We ran TASK on r2SCAN geometries on crystalline silicon (Fd-3m) with 3.9×10²⁰ cm⁻³ of tellurium impurities occupying 0.781% of the lattice sites (periodic dopants in the neutral charge state, lattice vectors of the r2SCAN-relaxed undoped host, spin-orbit effects omitted) (remark: not checked against measurements) and found that its penetration of the Fermi level into the conduction band of the impurity-free host with as many electrons in a uniform positive background is 0.249 eV.
When the band of the bend of OH bonded to two Hf (the 3rd highest in wavenumber of 5 such; one mode per cell) at the reacting site after the step O-H* + HfCl4 → O-HfCl3* + HCl on HfO$_{2}$($\bar{1}$11) (monoclinic, hydroxylated, terminal OH 2.3/nm², bridging OH 2.3/nm²) (cell area 1.3 nm²) is calculated with r2SCAN+rVV10 (remark: such values missed their lab check in r2SCAN+rVV10; the product may have lower forms), the harmonic vibrational wavenumber ν̃ is 780 cm⁻¹.